monoclinic (P21/c) ZrO2 with Ce on 6.25% of the cation sites, clamped to the polar phase's (111) plane at +3% biaxial strain, in its own lowest orientation, one quasi-random Zr30Ce2O64 cell; r²SCAN+rVV10; effective coordination of Ce atoms 6.6; mean bond length of cerium atoms 2.259 Å; effective coordination of Zr atoms 6.7; mean bond length of zirconium atoms 2.148 Å; effective coordination of O atoms 3.4; mean bond length of oxygen atoms 2.151 Å
Ce-substituted HfO2 (monoclinic, P21/c) with a Ce cation fraction of 6.25%, Hf30Ce2O64 SQS supercell, one configuration, matched to the polar phase's (111) plane at -2% biaxial strain, own lowest-energy orientation; r²SCAN+rVV10 (remark: the monoclinic phase is strongly distorted); effective coordination of Ce atoms 6.4; mean bond length of cerium atoms 2.246 Å; effective coordination of Hf atoms 6.4; mean bond length of hafnium atoms 2.111 Å; effective coordination of O atoms 3.2; mean bond length of oxygen atoms 2.121 Å